compound & system & theory & remark & result \\
\hline
aqueous reaction H3PO4 + Si(OSiH3)3(OP(O)(OH)2) → Si(OSiH3)2(OP(O)(OH)2)2 + SiH3(OH) & 1 M in pure H2O, no dissociation, no explicit solvent waters & PBE0-D3(BJ)/SMD//B3LYP-D4 & checked against only a few measurements & Gibbs energy of reaction at 25 °C -6.3 kJ/mol \\
amorphous SiO2 with 4.1 OH per nm² & reaction O-H* + Sn(NMe2)4 → O-Sn(NMe2)3* + HNMe2 (first ligand exchange), 1.45 nm² cell & rev-vdW-DF2//r²SCAN+rVV10 & not checked against measurements; one patch of a glass that a learned potential made & adsorption energy before reaction (negative if bound) -1.58 eV; reaction energy (from the separated reactants to the separated products) -1.46 eV; reaction energy (from the separated reactants to the separated products, at the best site found) -1.54 eV; reaction energy (from the separated reactants to the adsorbed products, before desorption) -1.87 eV; desorption energy of the gaseous product 0.41 eV \\
gas-phase reaction InH3(OH2) → InH3 + H2O & - & a collision-limit estimate on r²SCAN-D4//PBE0-D3(BJ) & not checked against measurements & log10 of an upper bound on the high-pressure rate constant in s⁻¹ (200 °C) 10.1; log10 of an upper bound on the high-pressure rate constant in s⁻¹ (300 °C) 11.0; log10 of an upper bound on the high-pressure rate constant in s⁻¹ (400 °C) 11.6 \\
unimolecular decomposition of MnI⁻ to Mn and I⁻ in vacuum & - & ωB97M-V//ωB97X-D3(BJ) & not checked against measurements & dissociation energy at 0 K 0.77 eV \\